{"compound": "diamond-cubic Ge", "system": "N substitutional (N_{Ge})", "method": "DFT (r2SCAN)", "remark": "this charge state isn't settled", "QTAIM charge of the N atom with the defect in the -1 charge state [e]": -1.27}
{"compound": "gaseous Cu(CNMe)", "system": "name: (methyl isocyanide)copper", "method": "ωB97M-V//ωB97X-D3(BJ)", "Cu 4s character of the excess-electron orbital in the fragmented anion [%]": 98, "RMS radius of the excess-electron orbital in the fragmented anion [Å]": 2.2}
{"compound": "α-cristobalite SiO2(101) with 4.9 single silanols per nm²", "system": "etch step (*CH2)(*O)2SiF + HF(g) + H2O(g) → (*CH2)(*O)SiF2 + *OH + H2O(g) (HF breaking the Si-O back bond, with H2O as the proton's relay; CH2 in place of one of the site's O neighbours), 1.63 nm² cell", "method": "transition-state theory on r²SCAN+rVV10", "remark": "this method missed its lab check on barriers; the products lie above the transition state", "log10 k (k in s⁻¹, reaction from the adsorbed state, 25 °C)": -11.3, "log10 k (k in s⁻¹, reaction from the adsorbed state, 250 °C)": -1.9, "log10 k (k in s⁻¹, reaction from the adsorbed state, 600 °C)": 3.1}
{"compound": "OH- and NH-terminated β-Si3N4(0001) (6.0 OH/nm², 6.0 NH/nm²)", "system": "reaction Ru(acac)2(CO)2 → Ru(acac)2(CO)* + CO (Ru(acac)2(CO)2 = bis(acetylacetonato)dicarbonylruthenium), supercell area of 1.50 nm²", "method": "rev-vdW-DF2//r²SCAN+rVV10", "remark": "r2SCAN+rVV10 missed its lab check on barriers; a lower path may exist; the saddle may be that of another motion; the slab has a lower form", "activation barrier from the adsorbed state [eV]": 2.08, "transition-state energy relative to the separated reactants [eV]": 1.34}
{"compound": "tetragonal PbTiO3", "system": "W atom occupying a Pb lattice site (W_{Pb})", "method": "DFT (r2SCAN)", "remark": "the spin is unsure", "number of unpaired electrons in the +4 charge state": 0.0, "number of unpaired electrons in the +3 charge state": 1, "number of unpaired electrons in the +2 charge state": 2, "W local moment for q = +3 (PAW sphere) [μB]": 0.87, "W local moment for q = +2 (PAW sphere) [μB]": 1.64}
{"compound": "H-terminated Si(111) (one H per surface Si atom)", "system": "reaction Si-H* + ZrCl4 → Si-ZrCl3* + HCl (ligand exchange on a hydrogen-ended surface), simulation cell of area 1.15 nm²", "method": "transition-state theory on r²SCAN+rVV10", "remark": "not checked against measurements", "base-10 logarithm of the forward reaction rate constant (s⁻¹) from the adsorbed complex at 300 °C": -4.5, "base-10 logarithm of the forward reaction rate constant (s⁻¹) from the adsorbed complex at 400 °C": -2.0}
{"compound": "bare Mo(110)", "system": "full inhibitor layer of pyridine (bound by pyridine → C5H4N* + ½ H2), 1.54 nm² cell, 4.6 molecules per nm²", "method": "r²SCAN+rVV10", "mean interatomic distance of the C-Mo bonds to the surface [Å]": 2.32, "mean interatomic distance of the N-Mo bonds to the surface [Å]": 2.28, "average Bader charge on each molecule's largest adsorbed fragment [e]": -0.95, "Δμ_z of the cell relative to the uninhibited surface, with z along the outward normal and positive meaning positive end outward [e Å]": 1.82}
{"compound": "ZnF2(110) slab", "system": "ligand transfer F* + AlCl(CH3)2 → CH3* + AlFCl(CH3), which hands CH3 to a top Zn atom (originally bonded to 5 F), cell area 1.65 nm²", "method": "RPBE//r²SCAN+rVV10", "remark": "r2SCAN+rVV10 missed its lab check on barriers; a higher saddle may lie on the way", "activation energy from the adsorbed state [eV]": 0.07, "transition-state energy relative to the separated reactants [eV]": -0.32, "activation energy of the reverse reaction, measured from the adsorbed products [eV]": 0.04, "maximum energy climb along the path through desorption, from any state to a later one [eV]": 0.66}
{"compound": "gaseous Ni(O2CH)⁺", "system": "triplet, cation of: (formato)nickel", "method": "B2GP-PLYP-D3(BJ)//ωB97X-D3(BJ)", "remark": "the singlet is spin-contaminated, so the true gap may differ much", "ΔE(triplet → singlet) excluding zero-point energy [eV]": 0.47}
{"compound": "B-Ta2O5", "space_group": "C2/c", "system": "P on Ta's site", "method": "r²SCAN with HSE06 band edges", "remark": "such peaks were too low in GaN", "vertical emission energy for radiative hole capture by the -2 state [eV]": 2.51}
{"compound": "yttrium-doped Hf0.5Zr0.5O2 in the polar Pca2_1 phase, Y on 6.25% of cation sites with compensating V_O on 1.56% of O sites", "system": "(001)-oriented film, ε = +1% (biaxial), one Hf15Zr15Y2O63 special quasirandom structure, monodomain, x1 along the long cell axis, x3 along P referenced to fluorite", "method": "DFT (r2SCAN)", "remark": "not checked against measurements", "effective piezoelectric coefficient d33,f of a clamped film along the film normal [pm/V]": -4.29}
{"compound": "B2 LuZn", "space_group": "Pm-3m", "system": "structure optimized with r2SCAN", "method": "DFT (PBEsol)", "ρ₀λ product (constant mean free path approximation) [×10⁻¹⁶ Ω m²]": 10.5}
{"compound": "Cu(CH3C(O)CHC(CH2)O)(acac)(ads) → Cu(acac)(ads) + CH3C(O)CHC(CH2)O(ads) on Cu(111)", "system": "acac: acetylacetonate", "method": "rev-vdW-DF2", "remark": "this method missed its lab check", "intrinsic activation energy of the surface step, from the adsorbed reactant [eV]": 0.47}
{"compound": "a-InGaZnO (In:Ga:Zn = 5:1:3)", "system": "O atom (bonded to 2 In and 2 Zn; 3.24 Å from the defect) at an O vacancy (charge 0; the missing O was bonded to 2 In and 1 Zn; nearest metals In at 1.4 Å, In at 2.1 Å, Zn at 2.2 Å, In at 3.2 Å and Zn at 3.3 Å)", "method": "DFT (r2SCAN)", "remark": "not checked against measurements; a learned potential made the glass; with the core hole its sign may differ", "initial-state ΔBE(O 1s) vs. the O mean in the defect-free film [eV]": -0.42, "defect-induced initial-state shift in the O 1s binding energy of the same atom [eV]": -0.01}
{"compound": "ScI3* + Al* → ScI2* + AlI* on the Al/Sc-terminated Al3Sc(111) surface", "method": "harmonic transition-state theory on r²SCAN+rVV10//rev-vdW-DF2", "remark": "the same calculation in rev-vdW-DF2 missed its lab check on barriers", "log10 of the forward reaction rate per site in s⁻¹ at unit coverages and 200 °C": 3.0, "log10 of the forward reaction rate per site in s⁻¹ at unit coverages and 300 °C": 4.6, "log10 of the forward reaction rate per site in s⁻¹ at unit coverages and 400 °C": 5.7, "log10 of the reverse rate coefficient in s⁻¹ per surface site at 300 °C, for unit coverages of the reacting species": 11.8}
{"compound": "gas-phase dissociative ionization e⁻ + NbCl4(SMe) → NbCl4⁺ + SMe + 2 e⁻", "method": "B2GP-PLYP-D3(BJ)//ωB97X-D3(BJ)", "remark": "not checked against measurements", "thermochemical onset at 0 K [eV]": 9.92}
{"compound": "amorphous In-Ga-Zn oxide (In:Ga:Zn = 4:2:3)", "system": "O atom (bonded to 1 In, 1 Ga and 1 Zn; 3.18 Å from the defect) at interstitial H (charge +1; as a hydroxyl; nearest metals Ga at 2.3 Å, Zn at 2.4 Å, Ga at 2.8 Å, In at 3.1 Å and Zn at 3.2 Å)", "method": "HSE06 on r²SCAN geometries", "remark": "such values missed their lab check; a learned potential made the glass", "¹⁷O C_Q [MHz]": 4.61}
{"compound": "gas-phase reaction PtF4 → PtF3 + F", "method": "a collision-limit estimate on ωB97M(2)//PBE0-D3(BJ) with Lindemann falloff", "remark": "not checked against measurements; spin-orbit coupling is treated only roughly", "log10 of the upper limit to the rate constant in s⁻¹ at 300 °C in 100 Pa of N2": -10.1}
{"compound": "amorphous InGaZnO4 generated with a cooling rate of 3 K/ps", "system": "Zn atom (bonded to 5 O at 1.97 to 2.28 Å), sample 3, generated by quenching, no defect introduced", "method": "r²SCAN with semicore states", "remark": "such values missed their lab check; a learned potential made the glass", "⁶⁷Zn quadrupole coupling constant (C_Q) [MHz]": 18.8}
{"compound": "phosphosilicate glass with one P to eight Si (modelled as Si32P4O74)", "system": "reaction Si-O + HF → Si-F + H-O of one molecule with one Si-O bond, at one 1.62 Å bond picked as typical, with the attacked Si bonded to 4 O, and the leaving O to 2 Si at an angle of 148° to the bond, at the transition state", "method": "r²SCAN+rVV10", "remark": "the glass is a bond-switching model", "Bader charge on the attacked Si atom [e]": 3.27, "Bader charge of the leaving oxygen [e]": -1.56, "partial charge (Bader) on the molecule's F [e]": -0.81, "Bader charge q(H) of the transferred atom [e]": 0.68}
{"compound": "HfZrO4", "space_group": "Pc", "system": "C on O's site next to C on O's site, polar orthorhombic phase, Hf and Zr in alternate (001) planes, charge 0, at a 4-fold site of O, C1 symmetry, atom: one of the defect's two C, with 1 C, 2 Zr, 2 Hf and 2 O as neighbours", "method": "DFT (r2SCAN)", "highest single-atom vibrational wavenumber with all other atoms frozen [cm-1]": 1022, "second-highest vibrational wavenumber from the single-atom partial Hessian (all other atoms frozen) [cm-1]": 679, "Einstein wavenumber along the softest principal axis (all other atoms fixed) [cm-1]": 398}
{"compound": "homogeneous gas-phase protolytic reaction between SiF4 and HI producing SiF3I and HF", "method": "ωB97X-D3(BJ)", "newly formed Si–I bond distance in product 1 [Å]": 2.37, "Si–I Mayer bond order in the first product (new bond)": 1.26, "Hirshfeld atomic charge of silicon in product 1 [e]": 0.53, "r(H–F) for the bond formed in the second product [Å]": 0.93, "Mayer bond order of the second product's new hydrogen–fluorine bond": 0.97}
{"compound": "gas-phase dissociative electron attachment e⁻ + GeCl3(OiPr) → GeCl2(OiPr) + Cl⁻", "method": "B2GP-PLYP-D3(BJ)//ωB97X-D3(BJ)", "remark": "not checked against measurements", "thermochemical onset at 0 K [eV]": 0.35}
{"compound": "the gas-phase dissociative ionization e⁻ + Ti(NEtMe)4 → Ti(NEtMe)3 + NEtMe⁺ (rearranged) + 2 e⁻", "method": "B2GP-PLYP-D3(BJ)//ωB97X-D3(BJ)", "remark": "not checked against measurements", "thermochemical onset at 0 K [eV]": 8.82}
{"compound": "a-In-Zn-O (cation ratio In:Zn = 1:2)", "system": "In atom (bonded to 5 O and 1 H; to 5 O without the defect; 2.20 Å from the defect) at interstitial H (charge -1; as H on metal; nearest metals Zn at 1.5 Å, In at 2.2 Å, Zn at 2.5 Å, In at 2.6 Å and Zn at 2.8 Å)", "method": "DFT (r2SCAN)", "remark": "not checked against measurements; a learned potential made the glass; usually not the lowest form at this charge; includes a lasting rearrangement of the glass; without the cell's charged background, about 0.2 eV higher per unit of positive charge; with the core hole its sign may differ", "initial-state ΔBE(In 1s) vs. the In mean in the defect-free film [eV]": 0.21, "defect-induced initial-state shift in the In 1s binding energy of the same atom [eV]": -0.04}
{"compound": "Si2N2O", "space_group": "Cmc21", "system": "Fe atom occupying a Si lattice site (Fe_{Si}), charge +1, spin 3/2, about C1 symmetry, nucleus: Fe with 1 O at 1.74 Å and 3 N at 1.79 to 1.80 Å, part of the defect and with the most spin", "method": "DD-PBE0 on HSE06 geometries", "remark": "transition-metal guests' couplings missed their lab check; the ground state is unsure; the orbital term is left out, and may be large", "isotropic component of the ⁵⁷Fe A tensor [MHz]": -14.9, "axial component T of the ⁵⁷Fe hyperfine tensor (A∥ = a_iso + 2T) [MHz]": -1.29}
{"compound": "Lu3Ni6Si2", "space_group": "Im-3m", "system": "r2SCAN structure", "method": "LAK + Boltzmann transport with a constant mean free path", "remark": "the same calculation in r2SCAN missed its lab check", "ordinary Hall effect (OHE) coefficient at 295 K (weak field, negative for electrons) [×10⁻¹⁰ m³/C]": -19.6}
{"compound": "Al2O3", "system": "recoiling Al atom, corundum structure, bonded to 6 O, 190-atom cell at 0 K, kicked along [0.57 0.43 -1 -0.31], 3° from pointing at a bonded neighbour, on a line that passes 0.1 Å from the O atom 1.9 Å ahead, one trajectory after a recoil of 39.1 eV", "method": "r²SCAN molecular dynamics", "PKA displacement at t = 3.37 fs [Å]": 0.55, "PKA displacement at t = 4.73 fs [Å]": 0.74, "PKA displacement at t = 7.75 fs [Å]": 0.99, "PKA displacement at t = 10.98 fs [Å]": 1.09, "PKA displacement at t = 15.8 fs [Å]": 1.15, "PKA displacement at t = 24.09 fs [Å]": 1.13}
{"compound": "monoclinic HfO2", "system": "N–N defect pair (N_{O}–N_{O}), charge +1, at a 3-fold site of O, C1 symmetry, atom: one of the defect's two N, with 1 N, 3 Hf and 3 O as neighbours", "method": "DFT (r2SCAN)", "highest single-atom vibrational wavenumber with all other atoms frozen [cm-1]": 820, "second-highest vibrational wavenumber from the single-atom partial Hessian (all other atoms frozen) [cm-1]": 581, "Einstein wavenumber along the softest principal axis (all other atoms fixed) [cm-1]": 462}
{"compound": "the gas-phase dissociative ionization e⁻ + HfEtCl3 → HfCl3 + C2H5⁺ + 2 e⁻", "method": "CCSD(T)//ωB97X-D3(BJ)", "remark": "not checked against measurements", "thermochemical onset at 0 K [eV]": 11.25}
{"compound": "substitutional O on the N site in the TaN(001)/m-HfO2(001)/TaN(001) metal–insulator–metal stack", "system": "6-fold Ta-coordinated site in the electrode, 4.3 Å from interface 1, 7.5×10¹³ cm⁻²", "method": "DFT (r2SCAN)", "remark": "one site in one model; unstable Bader basins", "q_B(O), the net Bader charge [e]": -1.42}
{"compound": "monoclinic Hf0.5Zr0.5O2 (P21/c) with Mg on 3.12% of its metal sites, 1.56% of its O sites vacant as charge compensation and an extra 3.12% vacant without it", "system": "zero stress, one Zr16Hf15MgO61 special quasirandom structure (SQS)", "method": "r²SCAN+rVV10", "O effective coordination number": 3.4, "mean bond distance of O to its bonded neighbours [Å]": 2.130}